Simulation summary

Crystal; Symmetry; System; observed; Method; Result
trigonal Na2ThP2 (10-11); P-3m1; 10.1 Å slab; -; DFT (PBEsol); ionization potential 3.5 eV
NaCl-type BaPo (110); -; 7.5 Å slab; -; r2SCAN meta-GGA; surface energy 0.6 J/m²
stishovite (SiO2); -; (101) surface plane, 9.0 Å slab; SiO2 (phase not stated): mean surface energy = 0.287 J/m²; r2SCAN+D3(BJ); surface energy 2.5 J/m²
orthorhombic LaIrAl2 (001); Cmcm; 3.7 Å slab; -; SevenNet-0 (machine-learned potential); surface energy 1.2 J/m²